Relaxed structures from a DFT study of the reaction HCOOH* → CHOH* + O* on Mo(321) precovered with 3.0 (CH3)3CN per nm²

They can include metastable forms and reference structures, such as a clean host or a free molecule. Learned potentials proposed many of the starting structures, and made any amorphous part.

A slab (C20H45Mo99N5), relaxed in rev-vdW-DF2 with the first 45 atoms held:
169
Lattice="13.6343 0 0 -5.9991 12.2436 0 0 0 27.5" pbc="T T F"
Mo 0 0 6
Mo 2.363 1.36 6
Mo 4.727 2.721 6
Mo 7.09 4.081 6
Mo 9.453 5.442 6
Mo -1.818 6.802 6
Mo 0.545 8.162 6
Mo 2.909 9.523 6
Mo 5.272 10.883 6
Mo 9.271 0.291 6.841
Mo 11.635 1.652 6.841
Mo 0.364 3.012 6.841
Mo 2.727 4.373 6.841
Mo 5.09 5.733 6.841
Mo 7.453 7.093 6.841
Mo -3.818 8.454 6.841
Mo -1.454 9.814 6.841
Mo 0.909 11.175 6.841
Mo 4.908 0.583 7.683
Mo 7.272 1.943 7.683
Mo 9.635 3.304 7.683
Mo -1.636 4.664 7.683
Mo 0.727 6.025 7.683
Mo 3.09 7.385 7.683
Mo 5.454 8.745 7.683
Mo 7.817 10.106 7.683
Mo -3.454 11.466 7.683
Mo 0.545 0.875 8.525
Mo 2.909 2.235 8.525
Mo 5.272 3.595 8.525
Mo 7.635 4.956 8.525
Mo 9.998 6.316 8.525
Mo -1.272 7.677 8.525
Mo 1.091 9.037 8.525
Mo 3.454 10.397 8.525
Mo 5.817 11.758 8.525
Mo 9.817 1.166 9.366
Mo 12.18 2.526 9.366
Mo 0.909 3.887 9.366
Mo 3.272 5.247 9.366
Mo 5.636 6.608 9.366
Mo 7.999 7.968 9.366
Mo -3.272 9.328 9.366
Mo -0.909 10.689 9.366
Mo 1.454 12.049 9.366
Mo 3.091 0.102 10.238
Mo 5.449 1.478 10.217
Mo 7.812 2.826 10.212
Mo 10.184 4.196 10.212
Mo -1.092 5.552 10.201
Mo 1.281 6.911 10.222
Mo 3.646 8.279 10.22
Mo 6.02 9.644 10.229
Mo -5.253 10.999 10.218
Mo 8.209 5.858 11.03
Mo -0.685 8.573 11.039
Mo 12.392 0.415 11.067
Mo 1.125 1.774 11.097
Mo 3.476 3.13 11.073
Mo 5.835 4.48 11.079
Mo -3.073 7.217 11.062
Mo 1.655 9.921 11.069
Mo 4.034 11.306 11.068
Mo 7.995 0.687 11.85
Mo 10.339 2.073 11.899
Mo -0.886 3.433 11.9
Mo 1.468 4.779 11.888
Mo 3.827 6.13 11.911
Mo 6.201 7.487 11.897
Mo 8.563 8.882 11.911
Mo -2.686 10.213 11.902
Mo -0.34 11.577 11.915
Mo 8.389 3.704 12.741
Mo -0.532 6.459 12.745
Mo 3.738 0.981 12.789
Mo 6.038 2.374 12.785
Mo 10.722 5.098 12.753
Mo 1.845 7.792 12.788
Mo 4.205 9.175 12.758
Mo 6.576 10.48 12.787
Mo -4.694 11.912 12.875
Mo 6.416 5.325 13.443
Mo 12.788 1.285 13.518
Mo 1.632 2.565 13.542
Mo 8.708 6.69 13.535
Mo -2.479 8.06 13.463
Mo 2.242 10.806 13.467
Mo 4.537 12.154 13.461
Mo 3.942 3.951 13.595
Mo -0.161 9.419 13.574
Mo 6.294 0.144 14.239
Mo -0.429 4.272 14.222
Mo 4.394 6.905 14.22
Mo -4.463 9.595 14.242
Mo 8.521 1.535 14.35
Mo 10.876 2.924 14.319
Mo 1.837 5.551 14.252
Mo 6.63 8.251 14.273
Mo -2.21 10.98 14.297
N 0.867 0.894 14.587
N 3.606 5.286 15.299
N 8.446 7.93 15.301
N -0.394 10.678 15.312
N 9.696 2.272 15.791
H 10.381 6.015 15.946
H 8.169 10.755 16.001
C 0.927 0.66 16.055
H 3.042 1.247 16.126
H -2.664 7.694 16.055
H 1.795 9.182 16.08
H 6.708 11.751 16.062
H -3.266 11.707 16.157
H 2.123 10.928 16.288
H 0.756 2.806 16.447
H 5.986 4.667 16.369
H 8.009 5.493 16.385
C 7.739 11.676 16.441
C 2.374 0.464 16.514
H -0.773 1.91 16.528
H 4.976 3.212 16.463
C -3.305 6.937 16.546
C 8.889 7.455 16.643
H -0.49 8.244 16.559
C 3.881 5.073 16.745
C 1.564 10.065 16.699
C 0.055 10.348 16.694
C 0.298 1.861 16.779
C 5.137 4.212 16.901
H 4.862 7.026 16.92
H 2.603 3.346 16.988
C 7.982 6.318 17.115
H 6.194 0.22 17.206
H 1.761 4.9 17.25
H 6.943 6.667 17.208
C -0.68 9.11 17.213
H -1.764 9.294 17.24
H 9.508 0.07 17.337
H 7.541 1.693 17.258
C 9.644 2.244 17.258
H 3.129 7.032 17.339
H 11.172 0.692 17.413
H 7.832 3.441 17.381
C 2.706 4.353 17.409
C 4.059 6.447 17.413
H -4.139 9.424 17.368
H 11.569 3.249 17.54
H 10.165 4.34 17.506
H -2.878 6.737 17.543
H 7.728 11.541 17.535
H 2.444 0.427 17.614
C -0.259 11.543 17.607
C 10.14 0.872 17.746
C 8.192 2.458 17.708
C 8.817 8.605 17.655
H 7.793 9.006 17.713
H 1.931 9.881 17.723
H -1.345 11.703 17.677
C 10.52 3.36 17.848
H 0.405 1.774 17.873
H 5.409 4.093 17.962
H 8.309 5.935 18.095
H -0.345 8.86 18.233
H 2.873 4.261 18.495
H 4.323 6.34 18.478
H 0.135 11.378 18.622
H 9.11 8.251 18.656
H 10.112 0.82 18.846
H 8.102 2.391 18.804
H 10.48 3.339 18.95
